Calculated properties

| Compound | System | Theory | Remark | Result |
|---|---|---|---|---|
| Pca2₁ ZrO2 with 12.5% Er on cation sites, compensated by vacancies on 3.12% of O sites | fully relaxed, single Zr28Er4O62 SQS | PBEsol | a more distorted form of the stress-free polar phase is lower | one third of the trace of the static dielectric tensor at fixed strain 26.3; static dielectric tensor component ε_11 at fixed strain, with 1 along the long axis a 21.7; constant-strain static dielectric constant, b-axis component 26.7; κ along the polar axis c (static, fixed strain) 30.4 |
| monoclinic P21/c phase of ZrO2 with 6.25 cat.% Sn and an uncompensated O-vacancy site fraction of 1.56% | fully relaxed, single Zr30Sn2O63 SQS | LDA | not checked against measurements | one third of the trace of the static dielectric tensor at fixed strain 20.3; average high-frequency dielectric constant ε_∞ 5.43; smallest principal component of the clamped static dielectric tensor 16.6; intermediate principal component of the static permittivity tensor (clamped) 21.0; highest principal static k value at fixed strain 23.2 |
| charge-compensated Sr-doped tetragonal HfO2 (P42/nmc) with Sr on 3.12% of cation sites and vacancies on 1.56% of O sites | on a (001) polar-phase template at -3% epitaxial strain, in its own energetically favored orientation, one Hf31SrO63 quasirandom configuration | r2SCAN | the same calculation in r2SCAN+rVV10 missed its lab check; the tetragonal cell is distorted, and is tetragonal only on average | one third of the trace of the static dielectric tensor at fixed strain 36.6; out-of-plane static dielectric constant at fixed strain, with the fourfold axis along the film normal 26.1; smallest principal component of the clamped static dielectric tensor 22.7; intermediate principal component of the static permittivity tensor (clamped) 29.1; highest principal static k value at fixed strain 58.0 |
| Hf0.5Zr0.5O2 in the tetragonal P42/nmc phase with 6.25% germanium substitution on the cation sublattice | on a (001) polar-phase template at +2% epitaxial strain, in its own energetically favored orientation, one Hf15Zr15Ge2O64 quasirandom configuration | LDA | the same calculation in r2SCAN+rVV10 missed its lab check; the tetragonal cell is distorted, and is tetragonal only on average | one third of the trace of the static dielectric tensor at fixed strain 22.5; static ε_zz at fixed strain, z along the film normal and the fourfold axis normal to z 25.4; smallest principal component of the clamped static dielectric tensor 18.4; intermediate principal component of the static permittivity tensor (clamped) 23.6; highest principal static k value at fixed strain 25.5 |
| tetragonal (P42/nmc) ZrO2 with N on 3.12% of the anion sites and compensating vacancies on 1.56% of the O sites | stress-free, Zr32O61N2 cell | r2SCAN | the same calculation in r2SCAN+rVV10 missed its lab check | one third of the trace of the static dielectric tensor at fixed strain 50.0; smallest principal component of the clamped static dielectric tensor 19.7; intermediate principal component of the static permittivity tensor (clamped) 63.3; highest principal static k value at fixed strain 67.1 |
| Hf0.5Zr0.5O2 with the monoclinic P21/c structure and 12.5% cationic substitution by C | fully relaxed, single Hf14Zr14C4O64 SQS | r2SCAN | - | one third of the trace of the static dielectric tensor at fixed strain 16.1; smallest principal component of the clamped static dielectric tensor 14.9; intermediate principal component of the static permittivity tensor (clamped) 16.0; highest principal static k value at fixed strain 17.3 |
| tetragonal (P42/nmc) HfO2 with Mg on 6.25% of the cation sites and compensating vacancies on 3.12% of the O sites | clamped to the polar phase's (111) plane at 0% biaxial strain, in its own lowest orientation, one quasi-random Hf30Mg2O62 cell | PBEsol | the same calculation in r2SCAN+rVV10 missed its lab check; the tetragonal cell is distorted, and is tetragonal only on average | one third of the trace of the static dielectric tensor at fixed strain 39.1; static ε_zz at fixed strain, z along the film normal and the fourfold axis at about 55° to z 40.3; smallest principal component of the clamped static dielectric tensor 20.3; intermediate principal component of the static permittivity tensor (clamped) 35.4; highest principal static k value at fixed strain 61.5 |
| Pca2₁ Hf0.5Zr0.5O2 with 18.8% Tm on cation sites, compensated by vacancies on 4.69% of O sites | fully relaxed, single Hf13Zr13Tm6O61 SQS | PBEsol | the polar phase is strongly distorted | one third of the trace of the static dielectric tensor at fixed strain 26.0; static dielectric tensor component ε_11 at fixed strain, with 1 along the long axis a 22.3; constant-strain static dielectric constant, b-axis component 26.0; κ along the polar axis c (static, fixed strain) 29.8 |